DFT results

We ran rev-vdW-DF2 on SiCl2I adsorbed on Ni/Si-terminated NiSi(111) and found that its adsorbate net charge from Bader charge analysis is -0.13 e, its ΔΦ_ads at an area of 1.16 nm² per adsorbate is 0.05 eV and its highest harmonic vibrational frequency of the adsorbate is 515 cm⁻¹.